First-principles data

DD-RSH-CAM gives C on S's site in stibnite Sb2S3 [Pnma] (on the 4c site with 3 Sb neighbours at a mean 2.72 Å) a distance from the C atom to its nearest neighbour, S (charge +6) of 1.63 Å, a displacement of the C atom from the lattice site (charge +6) of 2.69 Å, a distance from the C atom to its nearest neighbour, S (charge +2) of 1.78 Å, a displacement of the C atom from the lattice site (charge +2) of 2.90 Å, a distance from the C atom to its nearest neighbour, S (charge 0) of 1.80 Å and a displacement of the C atom from the lattice site (charge 0) of 1.24 Å.